DFT results

We ran r2SCAN on Y5Pt2As [I4/mcm] and found that its absorption of a small sphere in water (400 to 700 nm) is 21 μm²/μm³ and its absorption of a small sphere in water (700 to 1350 nm) is 5.9 μm²/μm³.